We ran DFT-HSE06 on MgSnS2 in R-3m (at p = 2 GPa) and found that its volume is 20.5 Å³/atom. We ran DFT-PBEsol on MgPt6Ga in P4/mmm and found that its phonon-limited resistivity at 300 K is 20.2 μΩ cm. When NbCrCo in Imma (at p = 3 GPa) is calculated with PET-OMat-S (machine-learned potential), the lowest optical phonon at the zone centre (negative if imaginary) is 121.9 cm⁻¹. When Zn5SSe3Te in R3m is calculated with SevenNet-l3i5 (machine-learned potential), the shear modulus (Hill average) is 18.90 GPa, the Young's modulus (Hill average) is 50.94 GPa, the elastic constant C11 is 85.71 GPa, the elastic constant C12 is 43.10 GPa, the elastic constant C13 is 36.80 GPa and the elastic constant C33 is 97.29 GPa. When Ga2NP in R3m ((0001) in-plane biaxial strain of +3%) is calculated with DFT-r2SCAN, the strain normal to the (0001) plane is -1.282 %. When Ga2Al2PSb3 in Pmm2 (using the Ga2Al2PAs3 cell parameters) is calculated with DFT-HSE06, the calculated smallest direct gap is 0.803 eV. We ran HSE06+D3(BJ) on Te4Sb3AsI4 in Cm and found that its hole mass (harmonic mean over directions) is 0.405 m_e, its highest zone-centre vibration of the computed cell is 205.3 cm⁻¹ and its energy of mixing from TeAsI and TeSbI in the P21/m structure is 3.095 meV/atom. When Ti2CuAl9 in P-3m1 is calculated with DFT-HSE06, the density of states within about 0.4 eV of the Fermi level is 0.326 states/eV per atom, the shear modulus (Hill average) is 67.96 GPa, the Young's modulus (Hill average) is 168.5 GPa, the elastic constant C11 is 221.3 GPa, the elastic constant C12 is 63.23 GPa and the elastic constant C13 is 52.41 GPa. When Mn2B in I4/mcm is calculated with DFT-PBEsol (remark: without LO-TO splitting), the highest zone-center phonon frequency is 636 cm-1. We ran DFT (LDA) on Sc2In3AlN6 in Cmmm (remark: doubtful) and found that its mean electron effective mass is 0.16 m_e. We ran DFT-r2SCAN on TiTaMo2O6 in R3 (using the TiVMo2O6 cell parameters) and found that its density of states within about 0.2 eV of the Fermi level is 0.686 states/eV per atom. When Mn2CoPt9 in P-3m1 is calculated with DFT (LDA) (remark: not the ground state; doubtful: it includes the strain energy of another functional's geometry), the formation energy is -0.14 eV/atom. We ran vdW-DF-cx on Hg3ZnSeTe3 in Cm (remark: doubtful: it includes the strain energy of another functional's geometry) and found that its formation energy is -0.19 eV/atom. When Ca2AlGaO5 in Cm is calculated with DFT-HSE06, the mean distance from Al to its 4 nearest neighbours is 1.836 Å and the mean distance from Ga to its 4 nearest neighbours is 1.908 Å. We ran MS-B86bl on TiGe in Cmcm (remark: doubtful) and found that its mean Fermi velocity is 2.775 10⁵ m/s. We ran DFT-PBEsol on W4RhAl5 in P4/m (using the Ru4RhAl5 cell parameters) and found that its density of states within about 0.2 eV of the Fermi level is 0.573 states/eV per atom.